DFT results

Compound & Space group & System & Method & Remark & Result \\
\hline
silylated α-cristobalite SiO₂(101) (OSiMe3 coverage 2.4 nm⁻², OH coverage 2.4 nm⁻²) & - & band of the umbrella of CH3 bonded to Si (12 modes per cell), simulation cell of 1.6 nm² & GGA-PBEsol & not checked against measurements; one of several forms of this termination & infrared intensity (per cell, field normal to the surface) 90 km/mol \\
amorphous form of InGaZnO₄ & - & Ga atom (bonded to 4 O and 1 H; to 4 O without the defect; 1.75 Å from the defect) at an O vacancy holding two H (charge 0; as two H on metals; the missing O was bonded to 2 Ga and 1 Zn; nearest metals Ga at 1.9 Å, Zn at 2.1 Å, Ga at 2.5 Å, Ga at 3.1 Å and Zn at 3.4 Å) & r²SCAN & such values missed their lab check; a learned potential made the glass; the sign means little, as η is near 1 & quadrupole coupling C_Q of ⁷¹Ga 17.6 MHz; field-gradient asymmetry η 0.97 \\
Pd_2/ML-MoS₂ (ML = monolayer) & - & lowest-energy geometry found, no chemical reaction with the support & GGA-PBEsol & the same calculation in r2SCAN+rVV10 missed its lab check & binding energy per atom against isolated adatoms (positive if bound) 0.07 eV; energy to detach one atom as an isolated adatom 0.13 eV; energy per atom relative to the bulk metal 1.60 eV; binding energy per atom against free atoms (positive if bound) 2.85 eV \\
pristine Mo(110) & - & surface Mo atom (bonded to 10 Mo, and to 2 C of the adsorbate; 0.1 Å above the adsorbate-free surface's top heavy atom; one of 2 alike) beside intact adsorbed Pt(MeCp)Me3, adsorbate coverage of 0.89 per nm² & r2SCAN on r2SCAN+rVV10 geometries & partly dissociated, with a bond stretched by over 18% & Bader charge of Mo (ground state) 0.24 e; Bader charge of Mo (with the core hole, counting its charge) -0.21 e; range of the initial-state Mo 3d5/2 shifts over the like atoms (highest less lowest) 0.18 eV \\
freestanding (001)-oriented HfO₂ thin film 2 cation layers thick, cut from the ferroelectric orthorhombic Pca2_1 phase & - & polar axis along c, clean surfaces, labeled by the as-cut polarization & r2SCAN+rVV10 & not checked against measurements & energy of the crystal that it was cut from relative to the bulk monoclinic (P21/c) phase 44.8 meV per cation \\
bare Ru(0001) surface & - & reaction [C6H15O3Si]* + Hf(NMe2)4 → NMe2* + [C6H15O3Si]Hf(NMe2)3* (Hf(NMe2)4 = tetrakis(dimethylamido)hafnium) at a full inhibitor layer of trimethoxy(propyl)silane (bound by Si(nPr)(OMe)3 → SiC6H15O3* + ½ H2; 1.9 per nm²), supercell area 1.57 nm², p_gas = 10 Pa & transition-state theory on rev-vdW-DF2//r2SCAN+rVV10 & not checked against measurements; an unconfirmed saddle; the product can fall back, so it assumes a further step that takes 1 s; with estimated vibrations & log10 of the net rate per site in s⁻¹, ignoring competing reactions (150 °C) -22.9; log10 of the net rate per site in s⁻¹, ignoring competing reactions (250 °C) -21.6; log10 of the net rate per site in s⁻¹, ignoring competing reactions (350 °C) -21.3 \\
pristine p(2×2)-reconstructed Si(100) with buckled dimers & - & C atom (bonded to 2 C and O) of intact adsorbed acetylacetone (enol), adsorbate coverage of 0.85 per nm² & r2SCAN on r2SCAN+rVV10 geometries & at best metastable, as a reacted form is lower; less sure, as electrons probably drifted into a level that the hole pulls down & Bader charge of C (with the core hole, counting its charge) -0.64 e; adsorbate's gain of Bader electrons with the core hole (which overstates the charge transfer) 0.28 \\
the gas-phase dissociative ionization e⁻ + TaH2Cl2 → TaHCl2 + H⁺ + 2 e⁻ & - & - & PBE0-D3(BJ)//ωB97X-D3(BJ) & not checked against measurements & thermochemical threshold energy at 0 K 16.51 eV \\
scission of the bond to H in gaseous SiH₂=NH yielding SiH₂N & - & parent molecule: silanimine & CCSD(T)//ωB97X-D3(BJ) & not checked against measurements & bond dissociation energy at 0 K 4.62 eV \\
a shorted capacitor of tetragonal (P4mm) PbZr0.5Ti0.5O3 (001) between Al(001) electrodes & - & 17 cation planes thick, ending in (Zr,Ti)O2, ordered alloy, fcc Al strained to fit the film, abrupt single-domain model & r2SCAN+rVV10 & not checked against measurements; carriers spilled into the film in r2SCAN+rVV10, so barriers and fields reflect a pinned band edge, not the interface & out-of-plane zero-field polarization of the structure in the film's middle 90.1 μC/cm²; electric displacement field in the film's middle 91.5 μC/cm² \\
Pb₂ZrTiO₆ (PZT 50/50) & R3m & O-site H, site 9b, coordination 1 Ti + 1 Zr, d_avg = 2.05 Å, Δμ = 0 relative to the pure elements & r2SCAN with HSE06 band edges & not checked against measurements & formation energy with Fermi level in mid gap 3.54 eV; most stable charge with Fermi level in mid gap 1 e \\
gaseous Ta(OH)2 & - & - & ωB97M-V//PBE0-D3(BJ) & spin-contaminated; a ground state's spin is unsure & ground-state spin multiplicity 2 \\